AlInN2 (P-4m2) | hybrid DFT (HSE06) (remark: doubtful: it includes the strain energy of another functional's geometry) | energy of mixing from AlN and InN in the F-43m structure: 64.21 meV/atom
Al3InN4 (P-43m) | PET-OMAD-S (machine-learned potential) | energy of mixing from AlN and InN in the F-43m structure: 45.05 meV/atom